First-principles data

1. Zn at the Σ9 (114)[1-10] symmetric tilt grain boundary in fcc Cu, substituting for Cu, 3.69 solute atoms per nm²: LAK + Landauer transport (remark: the same calculation in r2SCAN missed its lab check on pure metals' clean boundaries; a lower structure may exist; may not be converged) increase in resistance-area product over the clean boundary 0.017 fΩ m², resistance-area product 0.139 fΩ m², mean electron reflection probability 13.6 %, Landauer–Büttiker conductance per unit area 0.9767 ×10¹⁵ S/m²